Calculated properties

Formula & Space group & System & Functional & Remark & Result \\
\hline
an extra Co atom in amorphous Ge2As3Se5 & - & charge +3, Fermi level at mid-gap, mean over cells' lowest sites & r²SCAN+rVV10 on r²SCAN geometries & not checked against measurements; a learned potential made the glass; the guest binds to a flaw of the glass in some cells; charge or spin leaves the guest in some cells & solution energy relative to bulk Co 1.99 eV; solution energy relative to a free Co atom -2.90 eV \\
SnSSe on PtSe2 with the S plane at the interface (S-Sn-Se upward), midway between AbC AbC and AbC BcA stacking & - & anion positions in capital letters, lowest plane first, strained to remove the lattice mismatch & r²SCAN+rVV10 & not checked against measurements & E_rel (reference: AbC AbC stacking) 20.53 meV per unit cell; interlayer spacing d (between the facing atomic planes) 3.143 Å; electrostatic potential offset between vacuum plateaus (top minus bottom) 322.0 mV \\
clean Cu2O(111) & - & reaction Cu* + HCl(g) + TMEDA(g) → Cu vacancy holding 1 H + CuCl(TMEDA)(g) (TMEDA = tetramethylethylenediamine) at a top Cu atom (originally bonded to 1 O), 1.24 nm² supercell & rev-vdW-DF2//r²SCAN+rVV10 & not checked against measurements; its electronic state is in doubt & energy change of the overall reaction per etched atom -0.72 eV \\
elementary step N2* → 2N* on the Pt(111) surface & - & - & optB88-vdW//rev-vdW-DF2 & the same calculation in rev-vdW-DF2 missed its lab check & Ea from the adsorbed reactant 3.22 eV; transition-state energy relative to the gas-phase reactant 2.94 eV \\
amorphous InGaZnO_x (In/Ga/Zn molar ratio 2/1/2) & - & O atom (bonded to 2 In and 1 Zn; 3.06 Å from the defect) at an O vacancy holding two H (charge +2; as one H on metal and a hydroxyl; the missing O was bonded to 3 In and 1 Zn; nearest metals Zn at 1.9 Å, In at 2.1 Å, In at 2.2 Å, Ga at 3.7 Å and In at 3.8 Å) & DFT (r2SCAN) & such values missed their lab check; a learned potential made the glass & ¹⁷O C_Q 3.95 MHz; asymmetry parameter η of the electric field gradient tensor 0.56 \\
interstitial O in loosely packed, low-density amorphous InGaZnO4 (5.53 g/cm³) & - & where, in charge state 0, a peroxide bond joins an O lying 1.96 Å from Zn and 2.13 Å from In to an O lying 2.18, 2.24 and 2.33 Å from three In atoms & DD-PBE0 & a learned potential made the glass; not checked against measurements, and a related check on crystals missed; one site in one model; includes a lasting rearrangement of the glass & trap depth Ec − Et (2-/0) 1.37 eV \\
a single Pb adatom on bare InP(110) & - & - & rev-vdW-DF2 & the same calculation in r2SCAN+rVV10 missed its lab check on barriers & hopping diffusion barrier E_hop along the lowest-barrier direction 0.412 eV; second-lowest directional hopping barrier for surface diffusion 0.969 eV \\
Al(CH3)2/IrAl(110) adsorption system (Al/Ir-terminated, 3.9 Al/nm² preadsorbed) & - & supercell area of 1.02 nm² & rev-vdW-DF2 & this method missed its lab check on clean surfaces & reaction energy of formation from solid aluminum, gaseous CH4 and gaseous H2 -0.26 eV; ΔΔE_ads vs. clean surface (positive = weaker binding) 0.22 eV \\
added F atom at a regular Ge-Ge bond near the GeO2/Ge(001) interface & - & 1.1 angstroms inside the germanium from interface 1 & DFT (r2SCAN) & one site in one model; shallow levels aren't counted & most stable defect charge state with the Fermi energy at the top of the germanium valence band 1 e; q at EF = E_CBM of Ge -1 e \\
cubic GaAs & - & H–vacancy defect pair (H_i–Vac_Ga), total magnetization (μB): 2 for q = 0, 1 for q = -1 & hybrid DFT (HSE06) & the spin is unsure; from an extrapolated curve; such barriers missed their lab check, and real ones can be far lower & classical electron trapping barrier from configuration-coordinate potential energy curves, defect charge 0 before capture 2.45 eV; non-radiative electron-capture barrier by Marcus theory, starting from charge state 0 1.72 eV; ΔEb for hole capture, q = -1 (classical, from potential energy curves along the configuration coordinate) 0.00 eV; Marcus activation energy for hole capture by the defect in charge state -1 0.00 eV \\
an extra O atom in amorphous W50Si20N30 & - & mean over cells, most stable site half filled in equilibrium with ideal triplet O2 gas & DFT (r2SCAN) & not checked against measurements; a learned potential made the glass & common logarithm of the gas pressure p (bar) at 25 °C -99.9; common logarithm of the gas pressure p (bar) at 100 °C -77.9; common logarithm of the gas pressure p (bar) at 400 °C -38.8 \\
the gas-phase abstraction Al(CH3)3 + CF3 → Al(CH2)(CH3)2 + CHF3 & - & - & CCSD(T)//ωB97X-D3(BJ) & the same calculation in ωB97M-V missed its lab check on activation energies & activation enthalpy ΔH‡ at 298 K for the doublet pathway from isolated reactants 29.5 kJ/mol \\
monoclinic HfO2 & P21/c & C on O's site next to Mg on Hf's site, charge -1, spin 1/2, on the O site with 3 Hf at a mean 2.08 Å, about C1 symmetry, nucleus: C with 1 O at 1.39 Å, 2 Hf at 2.21 to 2.47 Å and 1 Mg at 2.34 Å, part of the defect and with the most spin & DD-PBE0 on HSE06 geometries & this charge is never the stable one & ¹³C Fermi contact term a 60.9 MHz; anisotropic ¹³C HFC A_aniso (A∥ = A_iso + 2A_aniso) 59.1 MHz; spin density integrated over the atom's Voronoi cell 0.643 electrons \\
isolated Al adatom on Ta(110) under 1.5% biaxial tensile strain & - & - & transition-state theory on PBEsol with r²SCAN+rVV10's prefactor & not checked against measurements & surface-diffusion hop rate per path, lowest-barrier direction, 25 °C 120000 s⁻¹; surface-diffusion hop rate per path, lowest-barrier direction, 100 °C 4.1e+06 s⁻¹; surface-diffusion hop rate per path, lowest-barrier direction, 250 °C 2.3e+08 s⁻¹; surface-diffusion hop rate per path, lowest-barrier direction, 400 °C 2.2e+09 s⁻¹ \\
Ni2Si & Pnma & B interstitial defect, most stable site, B taken from α-rhombohedral B & RPBE on rescaled r²SCAN geometries & not checked against measurements & solution energy without ZPE correction 1.97 eV \\
perovskite BaTiO3:La,Ga (1 La_Ba + 1 Ga_Ti per 8 f.u.) & - & one quasirandom cell at its zero-stress lattice parameters, R3m space group, pseudocubic axes ordered a ≤ b ≤ c & r²SCAN+rVV10 & not checked against measurements; the cell is polar, so this may be a frozen ferroelectric's response; includes local shifts around the defects & ionic polarization P_ion (nominal charges) 16.4 μC/cm2 \\
amorphous InGaZnO_x (In/Ga/Zn molar ratio 3/1/1) & - & O atom (bonded to 2 In and 1 Ga; 3.31 Å from the defect) at an O vacancy with one H 2.2 Å away (charge -1; as H on metal; the missing O was bonded to 4 In; the metals nearest to the vacant site are In at 1.8 Å, In at 2.0 Å, In at 2.4 Å, In at 2.6 Å and In at 3.7 Å) & DFT (r2SCAN) & such values missed their lab check; a learned potential made the glass; it may ionize in a larger cell; metals trap two of the electrons, and in HSE06 such forms are almost never as stable as charge +1 & ¹⁷O C_Q 4.43 MHz; asymmetry parameter η of the electric field gradient tensor 0.62 \\
an N dangling bond (backed by two Si and one Al) with added F near the interface of Si3N4 on the polar faces of Al0.25Ga0.75N & - & 1.1 Å into the amorphous Si3N4 from interface 1, the metal face, (0001), of Al0.25Ga0.75N against Si3N4 & HISS & one site in one model; the carrier is trapped on other atoms nearby; the site was built around H, so may be tight; a lower structure may be missing; a nearby site is lower; a lower state of another sort isn't counted; not checked against measurements & energy required to remove the F atom to a free neutral atom at fixed defect charge 0 1.85 eV; E_bind(F) (relative to the isolated atom, εF at the VBM of Al0.25Ga0.75N, positive if exothermic) 1.85 eV \\
wurtzite BeO & P6_3mc & B–B defect pair (B_Be–B_Be), ground-state configuration in each charge state & DD-r²SCAN & not checked against measurements & relaxation volume (charge state -1, electron reservoir at the VBM) 8.1 Å^3; relaxation volume (charge state -1, electron reservoir at the CBM) 0.0 Å^3; change in formation energy per unit tensile biaxial strain in the (001) plane for charge state -1 with the Fermi level at the valence band maximum -328 meV/%; strain sensitivity of the defect formation energy under [100] uniaxial tensile stress, signed minimum over orientations (q = -1, Fermi level at VBM) -170 meV/%; max. dE_f/dε over orientations (uniaxial stress ∥ [100], tensile ε > 0, q = -1, EF = E_VBM) -39 meV/% \\
clean (100) surface of germanium with p(2×2) ordering of buckled dimers & - & surface Ge atom (bonded to 3 Ge, and to Mo of the adsorbate; 1.8 Å below the adsorbate-free surface's top heavy atom) beside the adsorbed product of the step MoO2Cl* → MoO2* + Cl* (earlier: MoO2Cl2 dissociates at its bond to Cl), coverage 0.78 × 10¹⁴ cm⁻² & r²SCAN ΔSCF on r²SCAN+rVV10 geometries & its lab check passed, but had no case like this; a 3p hole stands in for the 3d one; the product may have lower forms & Ge 3d5/2 core ionization energy (relative to the vacuum level of the surface with no adsorbate, calibrated using one experimental peak) 33.52 eV; XPS chemical shift of Ge 3d5/2 from the substrate component -0.28 eV; initial-state term of ΔEB(Ge 3d5/2) relative to the substrate line -0.27 eV; final-state contribution to the Ge 3d5/2 core-level shift relative to the substrate peak -0.01 eV \\
elementary step cyclo[C(CH3)(SiI2)CHCHCHCH]* → cyclo[C(CH3)(SiI)CHCHCHCH]* + I* on ZrSi2(021) with Si termination (lattice setting c < a < b) & - & - & rev-vdW-DF2 & not checked against measurements & energy change of the surface reaction, each species adsorbed on its own -1.05 eV \\
gaseous IrH(C2H4)(CH3O)(acac) & - & acac: acetylacetonate & ωB97X-D3(BJ) & - & dipole moment 3.76 D \\
HfF4(100) & - & ligand transfer F* + SiBr4 → Br* + SiFBr3, which hands Br to a top Hf atom (originally bonded to 6 F), 1.52 nm² supercell & transition-state theory on HSE06-D3(BJ)//r²SCAN+rVV10 & r2SCAN+rVV10 missed its lab check on barriers & log10(rate/s⁻¹) per free site, from the gas at 1 Torr and 150 °C -3.9; log10(rate/s⁻¹) per free site, from the gas at 1 Torr and 250 °C -3.2; log10(rate/s⁻¹) per free site, from the gas at 1 Torr and 350 °C -2.7; log10(k/s⁻¹) from the adsorbed state at 150 °C 1.8; log10(k/s⁻¹) from the adsorbed state at 250 °C 3.7; log10(k/s⁻¹) from the adsorbed state at 350 °C 5.0 \\
substitutional silicon (Si_In) near the interface in an amorphous HfO2-on-In2O3 stack, both layers amorphous & - & within non-crystalline In2O3, 3.1 Å from interface no. 1 & hybrid DFT (HSE06) & one site in one model; a metastable level; the glass itself may hold the carrier; includes a wider rearrangement of the stack; involves a charge at which the stack's own anions bond to each other; this method missed its lab check & Fermi level above the amorphous In2O3 VBM at which charge states +3 and +2 have equal formation energy 2.03 eV \\
C–SiCl2 bond scission in cyclo[CH(SiCl2)CHCHCHCH]* giving (Cp)* + SiCl2* on Mo/Si-terminated tetragonal MoSi2(110) & - & - & RPBE//rev-vdW-DF2 & - & Ea from the adsorbed reactant 0.74 eV \\
RuCl4* + B* → RuCl3* + BCl* over Ru(0001) at an B precoverage of 23.6 per nm² & - & supercell area of 1.02 nm² & optB88-vdW//rev-vdW-DF2 & the same calculation in rev-vdW-DF2 missed its lab check on clean surfaces' barriers; the surface itself rearranges; a bond is so stretched that an adsorbate may be little more than its pieces; an adsorbed state may be short-lived; the layer has a lower arrangement that the search missed; the barrier may be far too high, as the path may not begin at the reactant's lowest pose; the search may have missed a lower arrangement of the layer; the barrier may be far too high, as the top wasn't joined to the reactant; the barrier may be too low, as DFT didn't follow the whole path; no saddle, as the path falls straight to the products & energy of the highest point on the proposed path relative to the reactants adsorbed separately 0.64 eV \\
interstitial Na near the interface of SiO2 on Si3N4 & - & 4.4 Å into the amorphous Si3N4 from interface 2, bonded to 4 N at charge +1, bonded to 4 N at charge -1 & hybrid DFT (HSE06) & one site in one model; this method missed its lab check; includes rebonding & 1D configuration coordinate offset ΔQ, charge states +1/-1 7.5 amu^½ Å \\
α-cristobalite SiO2(101) surface with 4.9 single silanol groups/nm² & - & reaction O-Al(OMe)2* + H2O → O-Al(OH)(OMe)* + MeOH (co-reactant's ligand exchange; following O-H* + Al(OMe)3 → O-Al(OMe)2* + MeOH; the grafted Al is bonded to one O and one OH of the surface), cell area 1.63 nm² & HSE06-D3(BJ)//r²SCAN+rVV10 with a ωB97M-V cluster correction & r2SCAN+rVV10 missed its lab check on barriers; the path ends above the lowest product, and the step's own rise may be far lower & largest energy rise from any state to any later state along the reaction coordinate, including product desorption 2.03 eV \\
gaseous AsMe2(NEt2) & - & name: (diethylamino)dimethylarsine & ωB97M-V without VV10//ωB97X-D3(BJ) & - & dipole moment 0.92 D \\
wurtzite GaN & P6_3mc & Si–Mn defect pair (Si_Ga–Mn_Ga), ground-state configuration in each charge state & hybrid DFT (HSE06) & the pair may not be bound; not checked against measurements & lowest eigenvalue of the elastic dipole tensor in charge state +2, with the Fermi level at the VBM (positive for lattice expansion) -11.7 eV; elastic dipole P_mid (intermediate eigenvalue, positive for outward expansion of the crystal), charge +2, EF = VBM -5.9 eV; elastic dipole tensor, max. principal value (q = +2, EF at VBM, > 0 for expansion) 0.7 eV \\
exchange reaction BBr3(g) + Al(CH3)2Cl(g) → BBr2Cl(g) + Al(CH3)2Br(g) & - & - & transition-state theory with Eckart tunneling on PW6B95-D3(BJ)//ωB97X-D3(BJ) & not checked against measurements; overstated, as the saddle lies below the reactants & log10 rate constant (cm3 molecule-1 s-1, 100 °C, high-P limit) -12.4; log10 rate constant (cm3 molecule-1 s-1, 200 °C, high-P limit) -13.0; log10 rate constant (cm3 molecule-1 s-1, 300 °C, high-P limit) -13.3; log10 rate constant (cm3 molecule-1 s-1, 400 °C, high-P limit) -13.5 \\
amorphous In-Ga oxide (In:Ga = 2:1) & - & Ga atom (neighbours O at 1.80, 1.84, 1.87 and 1.94 Å; nearest metal Ga at 2.80 Å; 3.7 Å from the defect) at interstitial H (charge +1; as a hydroxyl; nearest metals Ga at 2.5 Å, In at 2.7 Å, In at 2.8 Å, Ga at 3.1 Å and In at 3.1 Å) & DFT (r2SCAN) & not checked against measurements; a learned potential made the glass; includes a lasting rearrangement of the glass; without the cell's charged background, about 0.2 eV higher per unit of positive charge; with the core hole its sign may differ & initial-state ΔBE(Ga 1s) vs. the Ga mean in the defect-free film 0.08 eV; Ga 1s binding energy shift in the initial-state approximation, relative to the same atom without the defect 0.19 eV \\